DFT results

Task: estimate the RPBE//rev-vdW-DF2 result for the reaction Mo(PhMe)2* → Mo(PhMe)* + PhMe* on Mo(110) precovered with 9.1 H per nm² (1.75 nm² cell) (remark: the path may rise further; any barrier to entering the layer is left out; only an estimate, as no saddle converged).
Answer: transition-state level on the energy profile, with the gas-phase reactant as zero 1.17 eV

Task: estimate the RPBE//rev-vdW-DF2 result for the reaction SiH2Cl2* → SiHCl2* + H* on Si-terminated Mo3Si(110) precovered with 5.9 I per nm² (1.35 nm² cell) (remark: any barrier to entering the layer is left out).
Answer: transition-state level on the energy profile, with the gas-phase reactant as zero 2.16 eV